According to r2SCAN+rVV10, tetragonal InCaAs (space group P4/nmm) has a ratio of absorption cross-section to particle volume for a small sphere suspended in water at wavelengths of 400 to 700 nm of 18 μm²/μm³ and a ratio of absorption cross-section to particle volume for a small sphere suspended in water at wavelengths of 700 to 1350 nm of 9.8 μm²/μm³.

According to r2SCAN + SOC, Ca5PoSe4 (space group I4/m) has a spin-orbit-induced spin splitting in the valence band of 0.00 meV, a linear-in-k valence-band spin-splitting parameter of 0.00 eV Å, a spin splitting ΔCB of 0.00 meV and a spin-splitting coefficient αCB of 0.00 eV Å.